Calculated properties

chalcopyrite magnesium germanium arsenide by HSE06 with spin-orbit coupling where it matters, at 300 K => HSE06 hole DOS mass 0.31 m_e